DFT results

Within DFT-r2SCAN, the (110) surface of Fe5Co3PtNi (space group P4mm) (3.8 Å film) is found to have an electronic density of states near the Fermi level (within about 0.2 eV) of 0.634 states/eV per atom, a spin polarization near E_F of -55.64 % and a largest atomic spin magnetic moment of 3.302 Bohr magnetons.
Within DFT-r2SCAN, the (1 1 0) surface plane of Zr3Fe2Cu intermetallic (space group P4/mmm, tetragonal) (8.8 Å thick film) is found to have an electronic density of states near the Fermi level (within about 0.2 eV) of 0.763 states/eV per atom.